DFT results

At the DFT-r2SCAN level, In substituting for Si in plane 3 (site 1, 4 Si neighbors) at the a-Ti0.50Si0.50/Si interface, sample 7 shows an added volume ΔV from the dopant of 7.93 Å3, a remaining energy difference once the dopant is removed of 0.00055 eV and a residual volume change after dopant removal (absolute value) of 0.13 Å3.
According to r2SCAN (our DFT code, on a learned potential's structure, transmission mesh ang: 130), a Σ27(115) grain boundary in Cu with its roomy atom taken out and S for its tight atom, in a 2-fold cell has an area-specific resistance of 0.507 fΩ m².
According to r2SCAN (our DFT code, free layers: 2, k points: 12, layers: 4), an oxygen adlayer on a Pd(111) slab strained by -3% has an adsorption energy of oxygen at a coverage of 1/4 ML of -1.33 eV and an adsorption energy E_ads of the O added between 1/4 and 1/2 ML of -0.45 eV.
According to HSE06 + SOC, As substituting for Si in plane 5 (site 1, 4 Si neighbors) at the a-Ti0.50Si0.50/Si interface, sample 17 has an energy change on segregation from the bulk of -0.46 eV and an electron injection barrier shift of -0.980 eV.
According to HSE06 + SOC, an amorphous Ti0.50(Si,Ge)0.50 contact on Si0.5Ge0.5 (sample 17) with C in place of the plane-1 Si atom at site 1 (adjacent to 1 Ti, 1 Ge and 3 Si) has an energy change on segregation from the bulk of -0.63 eV and an electron injection barrier shift of 0.236 eV.
At the r2SCAN (our DFT code, on VASP's structure, k points: 4) level, B substituting for Si in atomic layer 1 of the interface between amorphous Co0.50Si0.50 and Si (site 1, coordinated by 3 Co and 2 Si, sample 1) shows an energy change on segregation from the bulk of -0.12 eV and an electron injection barrier shift of 0.01 eV.
At the r2SCAN (VASP, relaxed, arrangements: 3) level, the P jump along Si(0)-Si(2+)-O in model A of the SiO2/Si(111) interface (entry 60, Si-Si bond length 2.39 Å, Si-O-Si bond angle 147°) at an applied strain of -3.1% shows a formation energy referenced to the atom in crystalline Si of 1.01 eV.
According to r2SCAN (VASP, relaxed), B substituting for Si in plane 3 (site 1, 4 Si neighbors) at the a-Ni0.50Si0.50/Si interface, sample 4 has an energy change on segregation from the bulk of -0.1 eV, an electron injection barrier shift of 0.423 eV and an added volume ΔV from the dopant of -11.5 Å3.
According to LDA (SIESTA, on a learned potential's structure, basis: double-ζ polarised, grid ry: 400, mesh ang: 28, reach ang: 10, transmission mesh ang: 130), the Cu Σ17(410) grain boundary has an area-specific resistance of 0.129 fΩ m².
According to r2SCAN (our DFT code, on a learned potential's structure), a (10-14) grain boundary in Ru with O in hole 1 and C for its roomy atom and S for its tight atom has an area-specific resistance of 0.913 fΩ m².
According to HSE06 (VASP, free layers: 4, k points: 12, layers: 7), oxygen on Al(111) at -3% strain has an adsorption energy of oxygen at a coverage of 1/4 ML of -4.25 eV, an adsorption energy E_ads of the O added between 1/4 and 1/2 ML of -4.53 eV and a Δφ(θ = 1/4 ML) of -0.02 eV.
According to r2SCAN (our DFT code, on a learned potential's structure), a Σ19(116) grain boundary in Mo with O at interstitial site 2 has an area-specific resistance of 0.971 fΩ m².
At the kinetic Monte Carlo on BEEF-vdW (VASP, hop ceiling: 0.03) level, the oxygen adlayer formed by exposing Co(0001) to 30 langmuirs of O2 at 200 K shows a coverage of adsorbed oxygen of 0.37 ML.
According to RPA (VASP), oxygen adsorbed on a single atomic layer of aluminum on silver (111) subjected to +3% strain has a ΔE_ads(O, 1/2 → 1 ML) of -6.02 eV.
At the DFT-r2SCAN level, P substituting for Ge in plane 2 (site 4, 2 Ge and 2 Si neighbors) at the a-Ti0.33(Si,Ge)0.67/Si0.5Ge0.5 interface, sample 3 shows an added volume ΔV from the dopant of -3.10 Å3, a remaining energy difference once the dopant is removed of 0.00062 eV and a residual volume change after dopant removal (absolute value) of 0.0037 Å3.
According to r2SCAN (our DFT code, on a learned potential's structure, grain ang: 18, mesh ang: 32, relaxed ang: 12), the Mo Σ13(510) GB with the atoms at its large-volume site and its small-volume site removed has a segregation energy normalised per defect of -3.10 eV and a grain boundary energy of 1.956 J/m2.
At the DFT-HSE06 level, fluorine diffusion via the Si⁰–Si²⁺–O pathway at the SiO2/Si(111) interface (model B, entry 45, d(Si–Si) = 2.32 Å, ∠Si–O–Si = 139°, charge q = -1) shows an energy difference for the hop (final minus initial) of -1.63 eV.
According to r2SCAN (our DFT code, on a learned potential's structure, grain ang: 11.5, mesh ang: 24), a Σ13(134) grain boundary in Ir with C in hole 3 and F for its roomy atom and N for its tight atom has a segregation energy normalised per defect of -1.39 eV and a grain boundary energy of 0.11 J/m2.
According to LDA (CP2K, on a learned potential's structure, mesh ang: 28, transmission mesh ang: 130), the Σ11(113) boundary of molybdenum with S solute in interstice 1 has an area-specific resistance of 1.127 fΩ m².
At the DFT-r2SCAN level, the B-doped a-Ti0.50Si0.50/Si contact (wide sample 6, dopant on Si site 1 in the film, next to 3 Ti + 3 Si) shows an added volume ΔV from the dopant of -3.74 Å3, a remaining energy difference once the dopant is removed of -0.00082 eV and a residual volume change after dopant removal (absolute value) of 0.063 Å3.
According to DFT-r2SCAN, Sb substituting for Si in plane 5 (site 3, 4 Si neighbors) at the a-Ni0.50Si0.50/Si interface, sample 4 has an added volume ΔV from the dopant of 8.18 Å3, a remaining energy difference once the dopant is removed of 0.00028 eV and a residual volume change after dopant removal (absolute value) of 0.033 Å3.
At the r2SCAN (CP2K, on a learned potential's structure, mesh ang: 40, transmission mesh ang: 180) level, the Cu Σ5(310) grain boundary with C at interstitial site 1 shows an area-specific resistance of 0.614 fΩ m².
At the PET-MAD (a learned potential) level, Si migration along the Si⁰–Si³⁺–O path at the Si(110)/SiO2 interface (model H, entry 17, Si–Si bond length 2.34 Å, Si–O–Si bond angle 129°) under -3.0% strain shows an energy difference for the hop (final minus initial) of 0.01 eV.
According to the mean of r2SCAN and BEEF-vdW, oxygen adsorbed on a single atomic layer of palladium on rhodium (111) subjected to +1% strain has an adsorption energy of oxygen at a coverage of 1/4 ML of -1.02 eV, an adsorption energy E_ads of the O added between 1/4 and 1/2 ML of -0.36 eV, a ΔE_ads(O, 1/2 → 1 ML) of 0.9 eV and an energy cost of switching the first and second atomic layers with O on the surface of -0.14 eV atom⁻¹.
At the r2SCAN (CP2K, on a learned potential's structure, mesh ang: 28, transmission mesh ang: 130) level, a (10-12) grain boundary in Ru with S in hole 1 and O in hole 3 shows an area-specific resistance of 0.939 fΩ m².
At the DFT-r2SCAN level, a Σ9(114) boundary in copper with oxygen replacing the host atom at the tightly packed site shows a grain-boundary free volume of 0.450 angstrom and an area-specific resistance of 0.512 fΩ m².
At the r2SCAN (VASP, unrelaxed, k points: 4) level, P substituting for Si in plane 5 (site 1, 4 Si neighbors) at the a-Ti0.50Si0.50/Si interface, sample 17 shows an energy change on segregation from the bulk of -0.35 eV and an electron injection barrier shift of -0.899 eV.
According to r2SCAN (our DFT code, on a learned potential's structure, coarse mesh, spin orbit: True), a Σ9(114) grain boundary in W (structure 2) with Cl at both interstitial site 2 and the spacious substitutional site has a segregation energy normalised per defect of -2.94 eV.
At the ωB97M-V (PySCF, def2-TZVPD) level, the insertion of AlH into FH2Si-NH2 shows an E(separated reactants) − E(complex) of 53.16 kJ mol⁻¹.
According to r2SCAN (our DFT code, mesh ang: 32), the N-decorated Σ3(111) boundary in Co (interstitial position 1, 4× supercell) has a segregation energy normalised per defect of -0.35 eV.
At the DFT-r2SCAN level, Sn substituting for Si in plane 3 (site 1, 4 Si neighbors) at the a-Mo0.33Si0.67/Si interface, sample 2 shows an added volume ΔV from the dopant of 7.58 Å3, a remaining energy difference once the dopant is removed of -0.0010 eV and a residual volume change after dopant removal (absolute value) of 0.63 Å3.
According to DFT-r2SCAN, an amorphous Ti0.50(Si,Ge)0.50 contact on Si0.5Ge0.5 (sample 17) with As next to 3 Ti, 2 Ge and 2 Si atoms at void site 3 of the film has an added volume ΔV from the dopant of 16.2 Å3, a remaining energy difference once the dopant is removed of 5e-05 eV and a residual volume change after dopant removal (absolute value) of 0.20 Å3.